{"compound": "Ni5Pd4Fe2Mn", "space_group": "Pmmm, no. 47", "method": "PET-OMat-S (machine-learned potential)", "bulk modulus [GPa]": 166}
{"compound": "half-Heusler BiCoZr", "method": "GW (G0W0@PBEsol)", "calculated band gap [eV]": 1.15}